Simulation summary

According to DD-PBE0, an interstitial O2 molecule in amorphous In-Ga-Zn oxide (In:Ga:Zn = 5:1:3) (void-adjacent site where it sits as triplet O2 in charge state 0, neither O bonded to a metal, EF at the CBM, relative to O2 gas) (remark: a learned potential made the glass; not checked against measurements, and a related check on crystals missed; without dispersion; one site in one model; includes a lasting rearrangement of the glass) has a formation energy in charge state -2 of -0.11 eV.
At the DD-PBE0 level, interstitial O in amorphous InGaZnO4 (at a site where it rests at charge 0 as a peroxide ion, with O bonded to Ga at 1.91 Å, In at 2.63 Å, and O bonded to In at 2.17 Å, In at 2.24 Å, Fermi level at the conduction band minimum, against ½O2) (remark: a learned potential made the glass; not checked against measurements, and a related check on crystals missed; one site in one model; includes a lasting rearrangement of the glass) shows a formation energy in charge state -2 of -2.17 eV.
According to r2SCAN+rVV10//rev-vdW-DF2, CHCHCHCHC bound to the Si-terminated (210) face of TiSi (unit cell with b < c < a) (remark: the same calculation in rev-vdW-DF2 missed its lab check) has a formation energy (reference species: CH4(g), H2(g)) of 5.89 eV.
According to r2SCAN+rVV10//rev-vdW-DF2, adsorbed CH3CCHN(CH3)CH3 on Al/Ni-terminated NiAl(110) (remark: the same calculation in rev-vdW-DF2 missed its lab check) has a ΔEf (vs. CH4(g), NH3(g), H2(g)) of 5.03 eV.
At the DD-PBE0 level, interstitial H in amorphous In-Ga-O with an In/Ga atomic ratio of 3/1 (mean over sites, Fermi level at the conduction band minimum, against ½H2) (remark: a learned potential made the glass; not checked against measurements) shows a formation energy in charge state +1 of -0.63 eV.
At the optB88-vdW//rev-vdW-DF2 level, atomic C adsorbed on Al/Sc-terminated Al3Sc(111) precovered with 13.8 Al per nm² (cell cross-section 1.16 nm^2) (remark: the same calculation in rev-vdW-DF2 missed its lab check on clean surfaces) shows a formation energy (reference species: CH4(g), H2(g)) of 1.18 eV.
According to r2SCAN+rVV10//rev-vdW-DF2, CHCC on Si-precovered (16.1 nm⁻²), Si-terminated CoSi2(111) (cell cross-section 1.12 nm^2) (remark: the same calculation in rev-vdW-DF2 missed its lab check on clean surfaces) has a formation energy (reference species: CH4(g), H2(g)) of 6.24 eV and a ΔΔE_ads vs. clean surface (positive = weaker binding) of 0.81 eV.
At the RPBE//rev-vdW-DF2 level, MoO(PhEt) adsorbed on Mo(111) (PhEt: ethylbenzene) (remark: the same calculation in rev-vdW-DF2 missed its lab check) shows a formation energy referenced to solid Mo and gas-phase CH4, H2O and H2 of 6.94 eV.
According to optB88-vdW//rev-vdW-DF2, adsorbed SiHCl on Co/Si-terminated CoSi(100) (remark: the same calculation in rev-vdW-DF2 missed its lab check) has a ΔEf (vs. SiH4(g), HCl(g), H2(g)) of -1.67 eV.
According to RPBE//rev-vdW-DF2, Ru(cyclo[CH2CHCHCHCHCH])(cymene) adsorbed on Ru(10-15) (cymene: p-cymene) (remark: the same calculation in rev-vdW-DF2 missed its lab check) has a formation energy E_f with respect to solid ruthenium and gaseous CH4 and H2 of 16.26 eV.
According to rev-vdW-DF2, COH on Al-terminated RuAl(100) (remark: this method missed its lab check) has a ΔEf (vs. CH4(g), H2O(g), H2(g)) of 2.61 eV.
According to r2SCAN+rVV10//rev-vdW-DF2, RhI adsorbed on RhSi(011) (MnP type, b < a < c setting) with Si termination (remark: the same calculation in rev-vdW-DF2 missed its lab check) has a formation energy E_f with respect to solid rhodium and gaseous HI and H2 of -1.41 eV.
At the rev-vdW-DF2 level, Cu(111) with adsorbed CHCHCHCCO (remark: this method missed its lab check) shows a ΔEf (vs. CH4(g), H2O(g), H2(g)) of 8.02 eV.
According to rev-vdW-DF2, Ir(acac)2(ads) on Ir(211) (acac: acetylacetonate) (remark: this method missed its lab check) has a formation energy referenced to solid Ir and gas-phase CH4, H2O and H2 of 7.49 eV.
According to r2SCAN+rVV10//rev-vdW-DF2, AlH(CH3)2I adsorbed on Al-terminated θ-CuAl2(001) (remark: the same calculation in rev-vdW-DF2 missed its lab check) has a formation energy referenced to solid Al and gas-phase CH4, HI and H2 of -1.44 eV.
At the optB88-vdW//rev-vdW-DF2 level, SiOCH(CH3)2* on Si-terminated C54-TiSi2(111) (remark: the same calculation in rev-vdW-DF2 missed its lab check) shows a formation energy (gas-phase reference states: CH4, H2O, SiH4, H2) of 1.10 eV.
At the DD-PBE0 level, a substitutional nitrogen impurity (N_O) in amorphous In-Ga-Zn-O of composition In:Ga:Zn = 1:4:1 (at an O site with original Ga–O bond lengths of 1.80, 1.81 and 2.03 Å, EF at the CBM, referenced to ½N2 and ½O2) (remark: a learned potential made the glass; not checked against measurements, and a related check on crystals missed; one site in one model; includes a lasting rearrangement of the glass) shows a formation energy in charge state +1 of 5.87 eV.
According to DFT-r2SCAN, one added water molecule (whole or as two hydroxyls) in amorphous In-Ga-Zn oxide (In:Ga:Zn = 4:1:1) (at a site beside a void where it rests at charge 0 as two hydroxyls, with O bonded to In at 2.17 Å, In at 2.22 Å, In at 2.26 Å, and O bonded to In at 2.24 Å, In at 2.24 Å, Fermi level at the conduction band minimum, against water vapour) (remark: a learned potential made the glass; not checked against measurements, and a related check on crystals missed; without dispersion; one site in one model; includes a lasting rearrangement of the glass) has a formation energy in charge state 0 of -1.65 eV.
According to RPBE//rev-vdW-DF2, W(110) with adsorbed CH3C(CH2)(CH3)N (remark: the same calculation in rev-vdW-DF2 missed its lab check) has a ΔEf (vs. CH4(g), NH3(g), H2(g)) of 2.91 eV.
At the RPBE//rev-vdW-DF2 level, surface-bound Mo(NH3)F4 on (001)-oriented, Mo/N-terminated beta-phase Mo2N (remark: the same calculation in rev-vdW-DF2 missed its lab check) shows a formation energy referenced to solid Mo and gas-phase HF, NH3 and H2 of -4.50 eV.
According to DFT-HSE06, interstitial O in amorphous In-Ga-Zn-O with an In:Ga:Zn atomic ratio of 2:3:1 (at a site where it rests at charge 0 as a peroxide ion, with O bonded to Ga at 2.06 Å, Ga at 2.24 Å, In at 2.28 Å, and O bonded to In at 2.19 Å, In at 2.45 Å, Fermi level at the conduction band minimum, against ½O2) (remark: a learned potential made the glass; not checked against measurements, and a related check on crystals missed; a single hole may be bound too weakly; one site in one model) has a formation energy in charge state -1 of -0.02 eV.
According to DFT-r2SCAN, interstitial H near the interface of nitrided SiO2 on 4H-SiC(11-20) (5.3 Å into the 4H-SiC from interface 2, bonded to 1 C + 1 Si at charge +1, bonded to 4 Si at charge -1, Fermi level at the VBM of 4H-SiC, against H2 molecules) (remark: one site in one model; its depth differs with its charge; not checked against measurements) has a defect formation energy in charge state -1 of 3.82 eV.
At the DFT-HSE06 level, near-interface H interstitial in SiO2/Si(110) (1.5 Å into the Si from interface 1, bonded to 2 Si at charge +1, bonded to 1 Si at charge -1, Fermi level at the VBM of Si, against H2 molecules) (remark: one site in one model; its depth differs with its charge; not checked against measurements) shows a defect formation energy in charge state -1 of 2.36 eV.
According to RPBE//rev-vdW-DF2, adsorbed CH3C on the Si-terminated (011) facet of PtSi (axes chosen so that b < a < c) (remark: the same calculation in rev-vdW-DF2 missed its lab check; the surface itself rearranges) has a formation energy (reference species: CH4(g), H2(g)) of 3.07 eV.